crystal  case  method  remark  (0/-1) level relative to the valence band maximum [eV]  (0/-1) level's depth below the conduction band minimum [eV]
3C-SiC  Fe incorporated on the Si sublattice, total magnetic moment 4 μB for q = 0 and 5 μB for q = -1  HISS  this method missed its lab check  1.09  1.66